Calculated properties

Experimentally, SiSe2 (Ibam) has a density of 3.65 g/cm³.
Q: What does HSE06+D3 give for SiSe2 (P-3m1, #164)?
A: The unit-cell parameter a is 3.458 Å, the unit cell dimension c is 6.249 Å, the crystal density is 4.773 g cm⁻³, the mean NN distance is 2.444 Å, the shortest Se nearest-neighbour distance is 2.444 Å and the maximum first-shell bond length around selenium is 2.444 Å.

Task: estimate the r²SCAN+D3(BJ) result for Mo2ReSnS8 (molybdenum rhenium tin sulfide) (Pm, #6).
Answer: heat of formation -0.59 eV atom⁻¹

Task: estimate the HSE06 result for intermetallic Mo6Al7 (R-3m, #166) (uniaxial strain ∥ [0001]: +1%).
Answer: computed bandgap 0.00 eV

Task: estimate the TASK result for RbCrVCl6 (P-31c) (+1.5% biaxial strain in the (0001) plane).
Answer: largest local magnetic moment (spin contribution) 3.351 μB

Q: What does WC give for CaIn2As (calcium indium arsenide) (P4/mmm, #123)?
A: The mean density of states in a window of roughly ±0.2 eV centred on E_F is 0.390 states/eV per atom and the ⟨v_F⟩ is 7.942 10⁵ m/s.

Q: What does SevenNet-0 (machine-learned potential) give for AgCd2AlS4 (silver cadmium aluminum sulfide) (C2, #5)?
A: The E − E(I-42m ordering) is 8.762 meV per atom.

Task: estimate the PBEsol result for Pb2MgMoO6 (C2/m).
Answer: absorption edge at α = 10 μm⁻¹ 2.207 eV, reflectivity at 589 nm 32.83 %, index of refraction at 589 nm 3.665, index of refraction at 193 nm 2.112 and extinction coefficient k at 193 nm 1.589

Task: estimate the PBEsol result for RbMoTeO6 (P-31c, #163).
Answer: mean density of states in a window of roughly ±0.4 eV centred on E_F 0.170 states/eV per atom and E − E(P312 ordering) -0.008 meV per atom

Q: What does r²SCAN give for LiSbO3 (R-3c, #167)?
A: The orientationally averaged effective hole mass (harmonic average) is 2.315 m_e.

Task: estimate the TASK result for Al2GeS (I-42d) (at 2 GPa).
Answer: absorption edge at α = 10 μm⁻¹ 3.173 eV, reflectivity at 589 nm 24.63 %, index of refraction at 589 nm 2.970, extinction coefficient k at 589 nm 0.000, index of refraction at 193 nm 1.955 and extinction coefficient k at 193 nm 2.248

Q: What does MS0 give for Sc5P4Se (Immm) (remark: doubtful: it includes the strain energy of another functional's geometry)?
A: The heat of formation is -1.68 eV atom⁻¹.

Task: estimate the r²SCAN result for Ir3Te4 (iridium telluride) (R-3m, #166) (+1.6% equibiaxial strain in (11-20), other strain components zero).
Answer: mean NN distance 2.640 Å, shortest Te nearest-neighbour distance 2.673 Å and maximum first-shell bond length around tellurium 2.715 Å

Q: What does r²SCAN+rVV10 give for Ta4Pt5Pd (P4/mmm) (+4.5% uniaxial strain along [100])?
A: The mean atomic volume is 16.1 A^3/atom.

Q: What does AM05 give for intermetallic HfNi2Ru4Zn (Amm2, #38) (-2.25% equibiaxial strain in (001), other strain components zero)?
A: The mean density of states in a window of roughly ±0.2 eV centred on E_F is 0.898 states/eV per atom.

Q: What does SevenNet-0 (machine-learned potential) give for CaRh2O6 (calcium rhodium oxide) (P-31m, #162)?
A: The bulk modulus K is 84 GPa.

Task: estimate the SevenNet-0 (machine-learned potential) result for ordered Sn0.25Si0.75 (P-4m2, #115).
Answer: heat of formation 0.11 eV atom⁻¹

Task: estimate the PET-OMAD-S (machine-learned potential) result for Mg3La4Ge (magnesium lanthanum germanide) (P4/mmm, #123) (+1.5% biaxial strain parallel to (110)).
Answer: mean atomic volume 29.2 A^3/atom

Q: What does PBEsol give for Hf4AlC2Te (P-6m2, #187)?
A: The mean density of states in a window of roughly ±0.2 eV centred on E_F is 0.209 states/eV per atom.

Task: estimate the HSE06+D3 result for CO2 (Pnma, #62) (at 1 GPa).
Answer: computed bandgap 8.46 eV

Q: What does r²SCAN+D3(BJ) give for Mg3Sn2ZnO6 (magnesium tin zinc oxide) (P4mm, #99) (at 1.5 GPa)?
A: The orientationally averaged effective hole mass (harmonic average) is 1.835 m_e.

Q: What does r²SCAN give for intermetallic CuNiAl12 (R-3, #148) (uniaxial strain ∥ [11-20]: -0.5%)?
A: The mean density of states in a window of roughly ±0.4 eV centred on E_F is 0.377 states/eV per atom.

Task: estimate the PET-MAD-S 1.6 (machine-learned potential) result for KYIn2Cl6 (R3) (R3 order with 40% unlike pairs).
Answer: mean atomic volume 30.8 A^3/atom

Task: estimate the PBEsol result for intermetallic V7Rh (I4/mmm, #139) (-1% biaxial strain parallel to (001)).
Answer: mean atomic volume 12.7 A^3/atom

Task: estimate the MS-PBEl result for Y2Pd12BiP (I4/mmm) (remark: doubtful: it includes the strain energy of another functional's geometry).
Answer: heat of formation -0.49 eV atom⁻¹

Q: What does r²SCAN give for intermetallic Hf4InBi (Cmmm, #65)?
A: The mean atomic volume is 22.2 A^3/atom.

Q: What does HISS give for intermetallic Zr8OsRu (P-1, #2) (uniaxial strain ∥ [001]: +1.6%)?
A: The computed bandgap is 0.00 eV.

Task: estimate the PET-OMAD-S (machine-learned potential) result for intermetallic Y3Rh2Pt (P4/mmm, #123) (at the lattice parameters of Sc3Rh2Pt).
Answer: isotropic shear modulus μ (Hill approximation) 45.24 GPa, aggregate Young's modulus Y (VRH) 127.5 GPa, stiffness matrix element C11 260.1 GPa, stiffness matrix element C12 217.3 GPa, stiffness matrix element C13 220.3 GPa and stiffness matrix element C33 257.0 GPa

Task: estimate the r²SCAN result for HfNb2WC3 (R3m).
Answer: unit-cell parameter a 3.147 Å, unit cell dimension c 30.50 Å, crystal density 11.12 g cm⁻³, mean NN distance 2.189 Å, shortest C nearest-neighbour distance 2.110 Å and maximum first-shell bond length around carbon 2.296 Å

Task: estimate the PET-OMat-S (machine-learned potential) result for Tl2SnCl6 (thallium tin chloride) (Fm-3m, #225) (-1.5% biaxial strain parallel to (001)).
Answer: total energy per atom referenced to zero strain 0.753 meV per atom and mean biaxial stress (tension positive) -0.280 GPa

Q: What does r²SCAN give for Cd3PtGa3Ge2 (cadmium platinum gallium germanide) (P-62m, #189) (at 6 GPa) (remark: doubtful)?
A: The mean density of states in a window of roughly ±0.2 eV centred on E_F is 0.341 states/eV per atom.

Q: What does r²SCAN+SOC give for Sc5Ge3 (scandium germanide) (P63/mcm, #193) (-1.5% biaxial strain parallel to (0001))?
A: The total energy per atom referenced to zero strain is 7.162 meV per atom and the mean biaxial stress (tension positive) is -3.925 GPa.

Task: estimate the r²SCAN result for SrGe5Te6 (C2/m, #12) (at the lattice parameters of SrSn5Te6) (remark: doubtful).
Answer: orientationally averaged effective hole mass (harmonic average) 0.403 m_e